Compound	Space group	System	Method	Remark	Result
ScInGaAlO6	R3	SL with (m, n) = (2, 2)	SevenNet-0 (machine-learned potential)	-	formation energy -2.5 eV/atom
InS	-	sheet, two layers, turned 180°, S over S	PBE+D3(BJ)	-	ionization potential 6.2 eV
HfZrMo2N4	P-6m2	SL with (m, n) = (2, 2)	PBE	-	density 9.654 g/cm³; mean distance to the nearest neighbour 2.210 Å; lattice constant a 2.964 Å; lattice constant c 23.40 Å; mean distance from Hf to its 6 nearest neighbours 2.317 Å; mean distance from Zr to its 6 nearest neighbours 2.358 Å
Pb4GeCSn2	P-4m2	2 + 2 superlattice	LDA	doubtful: it relaxed to a cell whose proportions differ from the given one's by over 8%	volume 29 Å³/atom
NbMoS4	Cm	-	PBE+D3(BJ)	doubtful	density of states within about 0.4 eV of the Fermi level 0.438 states/eV per atom
SiSSe	-	ultrathin sheet, double layer, interlayer rotation 180°, Se–Se eclipsed across the interface	PBE+D3(BJ)	doubtful	ionization potential 5.9 eV
PtPdSi2	P21/m	-	PBEsol	-	density of states within about 0.4 eV of the Fermi level 0.260 states/eV per atom
GeSi2C3	P63mc	-	SCAN	-	formation energy -0.1 eV/atom
rock-salt hafnium carbide	-	-	PBE	-	density of states within about 0.4 eV of the Fermi level 0.149 states/eV per atom
MoNi3	Pmmn	-	PW91	-	formation energy -0.1 eV/atom
MgZnCd2O4	P-4m2	1 + 1 superlattice	WC	-	bulk modulus 117 GPa
YInCl2	-	sheet, two layers, parallel, Cl over Cl	LDA (VWN)	-	density of states within about 0.2 eV of the Fermi level 0.981 states/eV per atom
VMoSSeTe2	P3m1	SL with (m, n) = (1, 1)	RPBE	-	density of states within about 0.4 eV of the Fermi level 0.321 states/eV per atom; spin polarisation near the Fermi level -25.99 %; largest spin moment on one atom 0.763 μB
MnP-type PtGe	Pnma	-	optB88-vdW	-	density of states within about 0.4 eV of the Fermi level 0.301 states/eV per atom
TiPtSe2Te2	P3m1	SL with (m, n) = (1, 1)	r2SCAN	-	calculated band gap 0.0 eV
HCdOCl	P63mc	-	GW (G0W0@PBE)	-	calculated band gap 4.3 eV
Al4SbAsBi2	P-4m2	SL with (m, n) = (1, 1)	PBE0	doubtful: differences from other cells or methods may come from unequal k-meshes, smearings or other settings	calculated band gap 1.8 eV
Pd2SiGe	Pmc21	SL with (m, n) = (1, 1)	PET-OMat-S (machine-learned potential)	-	bulk modulus 133 GPa
SnGe3TeSe2S	Pm	SL with (m, n) = (2, 2)	SCAN	doubtful: it includes the strain energy of another functional's geometry	formation energy -0.2 eV/atom
indium monoselenide	-	ultrathin sheet, 180°-twisted bilayer with Se in the hollow position	r²SCAN+rVV10	-	binding energy of the two layers 0.234 J/m²
SnPbP2	P2/c	SL with (m, n) = (2, 2)	PBE	-	volume 28 Å³/atom
CdMg3S4	Cm	-	WC	-	hole mass (harmonic mean over directions) 0.600 m_e
Ag2YInTe4	P2221	SL with (m, n) = (2, 2)	LDA	-	formation energy -0.4 eV/atom
indium monotelluride	-	ultrathin sheet, parallel bilayer, Te-on-In stacking	PBE+D3(BJ)	-	binding energy of the two layers 0.305 J/m²